## Al4BGa3N8 (space group Cm), neutral missing nitrogen atom (VN) (site 2 of 6), periodic cell with 48 atoms
r²SCAN results
remark: doubtful: the cell isn't fully relaxed
total spin magnetic moment of the cell: 1 Bohr magnetons
maximum site-projected spin moment: 0.073 Bohr magnetons

## CaTiO3 (space group Imma), N substituting for O (4-fold site), 1 in 24
LDA results
total spin magnetic moment of the cell: 1 Bohr magnetons
maximum site-projected spin moment: 0.768 Bohr magnetons

## 2H β-CCuNS, iron substitutional on copper (FeCu), 1 of 8 replaced
PBEsol+SOC results
total spin magnetic moment of the cell: 2.999 Bohr magnetons
maximum site-projected spin moment: 2.477 Bohr magnetons
magnitude of the largest atomic orbital magnetic moment: 0.094 Bohr magnetons

## B2LaO6Sc (space group R-3), strontium substitutional on lanthanum (SrLa), 1 of 4 replaced
r2SCAN+D3(BJ)-ATM results
total spin magnetic moment of the cell: 0.996 Bohr magnetons
maximum site-projected spin moment: 0.058 Bohr magnetons

## NbPt2ScSn2 (space group Pmn21), neutral scandium self-interstitial (Sc_i), periodic cell with 24 atoms
r²SCAN results
total spin magnetic moment of the cell: 3 Bohr magnetons
maximum site-projected spin moment: 1.441 Bohr magnetons

## O4Sc2Zn (space group R3m), neutral zinc-on-scandium antisite defect (ZnSc) (4-fold site), periodic cell with 28 atoms
PBEsol+U results
total spin magnetic moment of the cell: 0.996 Bohr magnetons
maximum site-projected spin moment: 0.116 Bohr magnetons

## K4H4Se2Mo5O23 (space group C2), F substituting for O (site 1 of 24), 1 in 46
GGA-PBEsol results
total spin magnetic moment of the cell: 1 Bohr magnetons
maximum site-projected spin moment: 0.422 Bohr magnetons

## CaCr2HfO6 (space group R3), neutral Ca vacancy, 40-atom cell
GGA-PBEsol results
remark: doubtful: the moment doesn't fit the electron count, so bands are partly filled on this k-mesh
total spin magnetic moment of the cell: 0.910 Bohr magnetons
maximum site-projected spin moment: 2.340 Bohr magnetons